DFT results

## orthorhombic ordered Al0.625Ga0.375N [C222, No. 21]
HSE results
d_max from Ga to its first coordination shell: 2.103 Å

## monoclinic SrGaTaO5 [C2/c, No. 15], +1.5% uniaxial strain along [010]
HSE results
d_max from Ga to its first coordination shell: 1.851 Å
average transverse strain: -0.451 %

## orthorhombic Ga2TaSbO8 [Cmmm, No. 65], at 12 GPa
HSE results
d_max from Ga to its first coordination shell: 1.957 Å
ΔV/V: -4.910 %

## monoclinic In5GaN5As [Cm, No. 8], -2% biaxial strain in the (001) plane
r²SCAN results
d_max from Ga to its first coordination shell: 2.081 Å
(001) out-of-plane strain: 1.931 %

## orthorhombic Ga6AsP5 [C222, No. 21], +0.8% uniaxial strain along [010]
r²SCAN results
d_max from Ga to its first coordination shell: 2.429 Å
average transverse strain: -0.240 %

## orthorhombic GaSc2N3 [Cmcm, No. 63], -1.5% biaxial strain in the (100) plane
r²SCAN results
d_max from Ga to its first coordination shell: 2.220 Å
(100) out-of-plane strain: 1.694 %

## monoclinic ordered In0.75Ga0.25Te0.25S0.75 [Pm, No. 6], +1% biaxial strain in the (001) plane
r²SCAN results
d_max from Ga to its first coordination shell: 2.700 Å
(001) out-of-plane strain: -0.321 %

## orthorhombic Ga4AlInN6 [Cmmm, No. 65], -0.8% uniaxial strain along [001]
HSE results
d_max from Ga to its first coordination shell: 2.167 Å
average transverse strain: 0.262 %